Computed values

Calculations on GaB2N2P (I-4m2) (-1.5% biaxial strain in the (110) plane, other dimensions held) with optB88-vdW yield a calculated lowest direct band-gap energy E_dir of 1.136 eV.